Simulation summary

r2SCAN+rVV10 gives C₂₄H₂₀Cl₂N₄ (space group P1̄, #2) a hole effective mass at 7° from the a axis of 0.97 m₀, an effective mass of holes at an angle of 8° to [011̄] of 4.3 m₀ and a hole mass m_h at 27° off the b-axis of 20 m₀.
r2SCAN+U gives VTaMg₂O₆ (space group R3, #146) a hole effective mass in the ab plane of 21 m₀ and a m_h* (∥ c) of 6.8 m₀.
r2SCAN+rVV10 gives C₁₄H₁₇N₃O₄ (space group P1̄, #2) a hole effective mass at 2° from the a axis of 11 m₀.
r2SCAN+rVV10 predicts that CrRb₄Se₄ (space group P4₂/nmc, #137) has a hole effective mass in the ab plane of 2.6 m₀ and a m_h* (∥ c) of 5.6 m₀.
r²SCAN predicts that CuRhSrH₆ (space group P312, #149) has a hole effective mass in the ab plane of 0.52 m₀ and a m_h* (∥ c) of 0.88 m₀.
r2SCAN+rVV10 predicts that ScPSe₄ (space group P1̄, #2) has a hole effective mass at 11° from the normal to the ac plane of 0.65 m₀, a hole eff. mass (19° from c) of 2.0 m₀ and a hole effective mass at 16° from the a axis of 6.7 m₀.
r2SCAN+rVV10 predicts that Mo₃Se₂S₄ (space group P6̄m2, #187) has a hole effective mass in the ab plane of 0.90 m₀ and a m_h* (∥ c) of 1.6 m₀.
r2SCAN+rVV10 predicts that YAgSnTe3 (space group Cmcm) has an effective mass of holes in the a direction of 0.24 m₀, a hole mass along the b-axis of 0.57 m₀ and a m_h* (∥ c) of 0.99 m₀.
r2SCAN+rVV10 predicts that C₁₂H₉BrN₂ (space group P1̄, #2) has a hole eff. mass (15° from c) of 2.1 m₀, an effective mass of holes at an angle of 25° to [11̄0] of 5.9 m₀ and an effective mass of holes at an angle of 25° to [110] of 22 m₀.
r²SCAN predicts that TcNbO₄ (space group I4₁md, #109) has a hole effective mass in the ab plane of 1.1 m₀ and a m_h* (∥ c) of 1.8 m₀.
r2SCAN+rVV10 gives AuCsTe₃ (space group C2/c, #15) an effective mass of holes in the [101] direction of 0.25 m₀, a hole mass along the b-axis of 0.92 m₀ and an effective mass of holes at an angle of 8° to [101̄] of 1.7 m₀.
r2SCAN+rVV10 predicts that AgPSe₂ (space group P2₁2₁2₁, #19) has a m_h* (∥ c) of 0.35 m₀, a hole mass along the b-axis of 0.77 m₀ and an effective mass of holes in the a direction of 1.6 m₀.
r2SCAN+rVV10 gives Ba₂PoF₂ (space group I4/mmm, #139) a hole effective mass in the ab plane of 0.50 m₀.
r²SCAN predicts that VTlTeO₆ (space group P312, #149) has a hole effective mass in the ab plane of 1.3 m₀ and a m_h* (∥ c) of 0.39 m₀.
r2SCAN+rVV10 gives PuCuFrSe₃ (space group Cmcm, #63) a m_h* (∥ c) of 0.94 m₀ and an effective mass of holes in the a direction of 6.0 m₀.
r2SCAN+U gives manganese aluminum oxide (space group Imma, #74) a hole mass along the b-axis of 1.4 m₀ and an effective mass of holes in the a direction of 2.0 m₀.
r²SCAN gives Li2GeF6 (space group P321) a hole effective mass in the ab plane of 29 m₀ and a m_h* (∥ c) of 15 m₀.
r²SCAN gives OsLa₃O₇ (space group Cmcm, #63) a hole mass along the b-axis of 12 m₀, an effective mass of holes in the a direction of 12 m₀ and a m_h* (∥ c) of 30 m₀.
r²SCAN predicts that Ga₃LaCaS₇ (space group P2₁, #4) has a hole mass along the b-axis of 0.93 m₀, a hole eff. mass (9° from c) of 1.2 m₀ and a hole effective mass at 9° from the a* axis of 2.2 m₀.
r2SCAN+U predicts that Sr13Mn8O30 (space group P-1) has an effective mass of holes at an angle of 9° to [111] of 9.2 m₀, an effective mass of holes at an angle of 14° to [111̄] of 18 m₀ and an effective mass of holes at an angle of 24° to [11̄0] of 45 m₀.
r2SCAN+rVV10 predicts that PaAcBa₂As₄ (space group P2/m, #10) has an effective mass of holes at an angle of 14° to [101] of 0.29 m₀, a hole mass along the b-axis of 0.52 m₀ and an effective mass of holes at an angle of 12° to [101̄] of 0.67 m₀.
r2SCAN+rVV10 gives Bi₂CaSrCs₂ (space group P4̄m2, #115) a hole effective mass in the ab plane of 6.2 m₀ and a m_h* (∥ c) of 4.5 m₀.
r2SCAN+rVV10 predicts that TlDyTe2 (space group R-3m) has a hole effective mass in the ab plane of 0.27 m₀ and a m_h* (∥ c) of 0.16 m₀.
r²SCAN gives BiGd₃Pb₄O₁₄ (space group R3̄m, #166) a hole effective mass in the ab plane of 3.9 m₀ and a m_h* (∥ c) of 0.74 m₀.